Within r2SCAN on HSE06 geometries, an As-for-Si substitution (AsSi) in β-silicon nitride (charge 0, spin 1/2, about Cs symmetry, nucleus: Si with 4 N at 1.72 to 1.74 Å, 5.87 Å from the atom with the most spin, mean of 2 alike) (remark: this charge is never the stable one; the isotropic part lacks core polarization) is found to have an isotropic ²⁹Si hyperfine coupling a of -11.7 MHz and an axial ²⁹Si hyperfine coupling b (A∥ = a + 2b) of -0.71 MHz.
Within r2SCAN on HSE06 geometries, a complex of Sn on a lattice site and a C interstitial defect (Sn_Si–C_i) in silicon (charge -1, spin 1/2, about Cs symmetry, nucleus: Si with 1 C at 1.76 Å and 2 Si at 2.29 Å, with the most spin) (remark: probably depends on the cell's size; the isotropic part lacks core polarization) is found to have an isotropic ²⁹Si hyperfine coupling a of -161 MHz and an axial ²⁹Si hyperfine coupling b (A∥ = a + 2b) of -35.1 MHz.
Ge on Si's site next to P on Si's site in α-quartz SiO2 [P3221] (charge 0, spin 1/2, about C1 symmetry, nucleus: Si with 4 O at 1.60 to 1.62 Å, 3.15 Å from the atom with the most spin) was studied in r2SCAN on HSE06 geometries (remark: this charge is never the stable one; the isotropic part lacks core polarization), where its isotropic ²⁹Si hyperfine coupling a equals -15.8 MHz and its axial ²⁹Si hyperfine coupling b (A∥ = a + 2b) equals -1.18 MHz.
A W interstitial defect (W_i) in 4H-silicon carbide (4H polytype, charge +1, spin 1/2, about C3v symmetry, nucleus: Si with 4 C at 1.88 to 1.89 Å, 3.67 Å from the atom with the most spin, mean of 3 alike) was studied in HSE06 (remark: the isotropic part lacks core polarization), where its isotropic ²⁹Si hyperfine coupling a equals -14.0 MHz and its axial ²⁹Si hyperfine coupling b (A∥ = a + 2b) equals -1.22 MHz.